DFT results

| Crystal | Space group | Functional | Result |
|---|---|---|---|
| CsCu₄Se₃ | #123 | r2SCAN+rVV10 | first-step O₂ uptake by mass 2.6 % |
| LiMgPdSn-type CrFeCoAl | - | r2SCAN | density ρ 6.80 g/cm3; cohesive energy of the solid 4.22 eV per atom; DOS(E_F) 0.146 per eV per atom |
| Sr2LaBiO6 | P21/c | r2SCAN | enthalpy of formation -2.59 eV per atom |
| RbCrTi₃O₈ | #8 | HSE06 | theoretical lowest direct bandgap 3.57 eV |
| Cu₆TaNbSe₈ | #216 | r2SCAN | net spin moment 0.00 μ_B/atom |
| spinel Na₂MoO₄ | - | r2SCAN | compression modulus 60 GPa |
| KBeF₃ | #19 | PBE | enthalpy of formation -3.14 eV per atom |
| BaTeO₃ | #11 | AFQMC on cohesion (against r2SCAN) | AFQMC correction to E_coh -0.05 eV per atom |
| Ni₃Fe₂Te₂O₁₂ | #146 | r2SCAN | density ρ 6.12 g/cm3; energy relative to competing phases 38 meV/atom |
| Cs₂PdBr₄F₂ | #139 | r2SCAN+rVV10 | density ρ 4.49 g/cm3; energy relative to competing phases 66 meV/atom; cohesive energy of the solid 3.05 eV per atom |
| AgAuS | #11 | r2SCAN+D4 | enthalpy of formation -0.07 eV per atom |
| V₃TeBr₇ | #1 | r2SCAN+U+rVV10 | cell volume per atom 27.4 Å^3/atom |
| MgZnS2 | Pna21 | r2SCANh | net spin moment 0.00 μ_B/atom |
| TlSiI₃ | #161 | r2SCAN | net spin moment 0.00 μ_B/atom |
| RbAu | #137 | r2SCAN | net spin moment 0.00 μ_B/atom |
| Ag2TeS4 | C2 | PBE | net spin moment 0.00 μ_B/atom |